Within hybrid DFT (HSE06), a Si dangling bond (backed by two O and one Si) with As in place of the Si near the interface of SiO2 on Si0.75Ge0.25(110) strained to Si (1.4 Å into the amorphous SiO2 from interface 1) (remark: one site in one model; not checked against measurements) is found to have a passivation reaction energy (negative if exothermic) exchanging atoms with grey As and Si (Fermi level at mid-gap of Si0.75Ge0.25) of 1.18 eV.